Crystal & Symmetry & Case & Theory & Result \\
\hline
MgHg2Se3 & P-3m1 & - & PBEsol+D3(BJ) & near-Fermi-level density of states (DOS, window half-width ≈ 0.2 eV) 0.432 states/eV per atom \\
Hf₂TiTe₆ & C2/m & -2% biaxial strain in the (100) plane & r2SCAN+D3(BJ) & near-Fermi-level density of states (DOS, window half-width ≈ 0.2 eV) 0.265 states/eV per atom; total energy per atom referenced to zero strain 4.452 meV/atom; average in-plane stress (tensile positive) -1.194 GPa \\